Simulation summary

2H-aluminum nitride, Ca–Ga complex (Ca_Al–Ga_Al), charge 0, spin 1/2, about C1 symmetry, nucleus: N with 4 Al at 1.86 to 1.91 Å, 2.79 Å from the atom with the most spin | r2SCAN on HSE06 geometries (remark: in a test radical the isotropic part was over 25% off the all-electron value) | ¹⁴N isotropic hyperfine coupling constant 4.56 MHz | ¹⁴N anisotropic hyperfine constant b (A∥ = a + 2b) 3.38 MHz
wurtzite GaN in P63mc, Li on Ga's site next to Mn on Ga's site, charge +1, spin 1/2, about Cs symmetry, nucleus: N with 3 Ga at 1.94 Å, 5.13 Å from the atom with the most spin | HSE06 (remark: the ground state is unsure; may not be the lowest state of this charge; may be spin-contaminated) | ¹⁴N isotropic hyperfine coupling constant -28.5 MHz | ¹⁴N anisotropic hyperfine constant b (A∥ = a + 2b) -36.4 MHz | e²Qq/h (¹⁴N) 4.46 MHz | η_EFG 0.01 | Voronoi atomic spin population ρ -0.791 electrons | site-projected net spin of s character (PAW sphere) -0.020 electrons
h-BN in P63/mmc, O on N's site next to a vacancy of B, at the measured lattice, charge 0, spin 1, about C2v symmetry, nucleus: N with 3 B at 1.44 to 1.46 Å, 2.37 Å from the atom with the most spin, mean of 2 alike | DD-PBE0 on HSE06 geometries | ¹⁴N isotropic hyperfine coupling constant 7.22 MHz | ¹⁴N anisotropic hyperfine constant b (A∥ = a + 2b) 1.40 MHz | e²Qq/h (¹⁴N) 0.40 MHz | Voronoi atomic spin population ρ 0.043 electrons